crystal	space group	functional	remark	result
Ca₂MnGe₂O₈	P4bm, no. 100	PBE+U	-	E_form -2.4 eV atom⁻¹
antifluorite Rb2O	Fm-3m	LDA	doubtful	reciprocal of the direction-averaged inverse hole effective mass 2.961 mₑ